With r²SCAN, we obtain for N solute at the (20-21)[1-210] symmetrical tilt grain boundary in hcp Ru (solute coverage of one atom per 0.72 nm²) (remark: not checked against measurements; the host has moments that may be an artifact) a free-surface segregation energy from an interstitial site in bulk Ru (negative if bound) (solute left where the cleavage finds it) of -2.80 eV.